{"compound": "NiInTiS3", "space_group": "P2_1/m, no. 11", "method": "HSE06 hybrid DFT", "calculated smallest direct gap [eV]": 0.16}
{"compound": "PtGe4", "space_group": "P4/nbm, no. 125", "method": "r2SCAN meta-GGA", "platinum 5d density of states at the Fermi energy per eV per platinum atom": 0.23, "germanium 4s density of states at the Fermi energy per eV per germanium atom": 0.093, "germanium 4p density of states at the Fermi energy per eV per germanium atom": 0.29}